formula & symmetry & case & theory & result \\
\hline
hexagonal intermetallic YHfPt$_{4}$Ga$_{2}$ & No. 187 & (11$\bar{2}$0) slab, 4.3 Å film & r2SCAN meta-GGA & mean distance to the closest neighbouring atom 2.606 angstrom; slab thickness d between the centres of the outermost atoms 2.136 angstrom; shortest interatomic contact 2.553 angstrom \\
UCuO4 & P21/c & (010) surface, 9.9 Å film & r2SCAN meta-GGA & mean distance to the closest neighbouring atom 1.885 angstrom; slab thickness d between the centres of the outermost atoms 9.600 angstrom; shortest interatomic contact 1.839 angstrom \\
LaCO & C2/m & (010) surface, 7.9 Å film & DFT (PBEsol) & mean distance to the closest neighbouring atom 1.937 angstrom; slab thickness d between the centres of the outermost atoms 6.023 angstrom; shortest interatomic contact 1.261 angstrom \\
intermetallic PdAg$_{3}$ & - & (100)-oriented slab, about 12 Å thick ({0001} on the underlying hexagonal axes), with Au for the outermost Ag & DFT (PBEsol) & mean distance to the closest neighbouring atom 2.802 angstrom; vertical height h between the lowest and highest atoms 9.319 angstrom; first-neighbor distance from a substitutional site to the film's host atoms 2.804 angstrom \\
hexagonal intermetallic Ta$_{2}$PtAl$_{3}$ & No. 194 & (10$\bar{1}$0) slab, 13.4 Å film & r2SCAN meta-GGA & mean distance to the closest neighbouring atom 2.602 angstrom; slab thickness d between the centres of the outermost atoms 12.24 angstrom; shortest interatomic contact 2.400 angstrom \\
CaIrO3-type CoF$_{3}$Na & - & (1 1 0) slab, 8.5 Å film & HSE06 hybrid DFT & mean distance to the closest neighbouring atom 2.024 angstrom; slab thickness d between the centres of the outermost atoms 7.815 angstrom; shortest interatomic contact 1.901 angstrom \\
wurtzite AlP & P63mc & (11-20) surface, 15.4 Å film & r2SCAN meta-GGA & mean distance to the closest neighbouring atom 2.340 angstrom; slab thickness d between the centres of the outermost atoms 13.81 angstrom; shortest interatomic contact 2.289 angstrom \\
monoclinic Hf$_{2}$S$_{3}$ (hafnium sulfide) & No. 12 & (0 1 0) slab, 15.9 Å film & r2SCAN meta-GGA & mean distance to the closest neighbouring atom 2.489 angstrom; slab thickness d between the centres of the outermost atoms 14.46 angstrom; shortest interatomic contact 2.423 angstrom \\